Simulation summary

compound & space group & case & functional & remark & result & measured \\
\hline
Sn4As3P & Pm-3m & - & PBEsol & - & bulk elastic modulus 76 GPa & - \\
orthorhombic MnNiF4 & Cmmm, no. 65 & neutral V(Mn) center, 24-atom cell, μi = μi(pure element) & r²SCAN+rVV10 & doubtful: it includes the strain energy of another functional's geometry & defect formation energy 4.83 eV & - \\
AgCoAl & I4mm & neutral Co vacancy, 27-atom cell, from the pure elements & PET-OMat-S (machine-learned potential) & - & defect formation energy 0.37 eV & - \\
AlCu & C2/m & (001) surface, 21.6 Å film & rVV10 & - & density of electronic states g(E) within roughly 0.2 eV on either side of the Fermi level 0.310 states/eV per atom & - \\
TiCrO4 & Cmmm & (010) surface, 6.5 Å film & PBE & - & mean nearest-neighbor separation 1.855 Å; film thickness measured between the outermost atomic centers 5.878 Å; closest atom–atom distance 1.797 Å & - \\
trigonal ordered In0.5Ga0.5Sb (11-20) surface & P3m1, no. 156 & 6.7 Å thick & LDA & - & calculated energy gap 0.46 eV & bulk In0.5Ga0.5Sb (alloy, F-43m): band gap 0.43 eV \\
orthorhombic PbSnO2 & Pmma, no. 51 & two-dimensional (2D) nanosheet, 1L & HSE06@PBE & - & calculated energy gap 3.40 eV & - \\
orthorhombic Ba2PbAs2 (100) surface & Cmc2_1, no. 36 & 8.9 Å thick & PBEsol+D3 & - & calculated energy gap 0.77 eV & - \\